formula & space group & functional & remark & magnetic moment [μB/atom] \\
\hline
In$_2$NbO$_8$Ru & P2/c, no. 13 & DFT-r2SCAN & - & 0.0 \\
B$_3$Ba$_4$KN$_6$ & Im$\bar{3}$m, no. 229 & DFT-r2SCAN & - & 0.0 \\
F$_6$KMgMn & Cccm, no. 66 & r2SCAN+U & - & 0.0 \\
Cu$_4$FeS$_4$ & I$\bar{4}$2m, no. 121 & DFT-r2SCAN & - & 0.4 \\
CrS$_2$Se$_6$Ti$_3$ & R$\bar{3}$m, no. 166 & r2SCAN+rVV10 & the magnetic order is undecided & 0.0 \\
CaGa2WTe6 & P-31m & DFT-r2SCAN & - & 0.0 \\
cherepanovite (rhodium monoarsenide) & - & r2SCAN+rVV10 & - & 0.0 \\
wurtzite magnesium oxide & P6$_3$mc, no. 186 & r2SCAN+U & - & 0.0 \\
GaInO & Pmma, no. 51 & DFT-r2SCAN & - & 0.0 \\
NScTi$_2$ & Cmmm, no. 65 & DFT-r2SCAN & - & 0.0 \\
InIrSr & P4/nmm, no. 129 & DFT-r2SCAN & - & 0.0 \\
β′-arsenic tritelluride & - & r2SCAN+D4 & - & 0.0 \\
Ta$_3$V & Cmmm, no. 65 & DFT-r2SCAN & - & 0.0 \\
Nb$_2$Se$_5$Ta & P6$_3$/mmc, no. 194 & r2SCAN+rVV10 & - & 0.0 \\
ZrMnPd6 & P4/mmm & DFT-r2SCAN & the magnetic order is undecided & 0.0 \\
Se4Br2 & C2 & r2SCAN+rVV10 & - & 0.0 \\
AgInMn$_2$Te$_4$ & I$\bar{4}$2m, no. 121 & r2SCAN+rVV10 & - & 0.0 \\
Fe$_4$O$_{12}$SrV$_2$ & R3m, no. 160 & r2SCAN+U & - & 0.0 \\
CFeO$_4$Tl & Pbca, no. 61 & r2SCAN+U & - & 0.0 \\
O$_4$SiW & C2/m, no. 12 & DFT-r2SCAN & - & 0.0 \\
VNiSi2 & P21 & DFT-r2SCAN & - & 0.0 \\
BiTa$_6$W & Pm$\bar{3}$, no. 200 & DFT-r2SCAN & - & 0.0 \\
Mn3CoSi4 & R3 & DFT-r2SCAN & - & 0.8 \\
CCrTi$_3$ & Cmcm, no. 63 & DFT-r2SCAN & - & 0.0 \\